Simulation summary

At the PBEsol level, CsInTlBi (R3m) shows a lowest optical phonon at the zone centre (negative if imaginary) of 43.13 cm⁻¹.

According to MACE-MPA-0+D3(BJ) (machine-learned potential), ScGaO₃ (Pmn2₁) has a lowest optical phonon at the zone centre (negative if imaginary) of -79.15 cm⁻¹.